4H-SiC, C_{i}–As_{Si} center, 4H polytype, charge 0, spin 1/2, on the hexagonal site of Si, about Cs symmetry, nucleus: C with 4 Si at 1.85 to 1.89 Å, 3.72 Å from the atom with the most spin, mean of 2 alike by r2SCAN on HSE06 geometries (remark: in a test radical the isotropic part was over 25% off the all-electron value) -> isotropic HFCC for ¹³C 26.3 MHz, dipolar ¹³C hyperfine coupling constant T (A∥ = a_iso + 2T) 2.35 MHz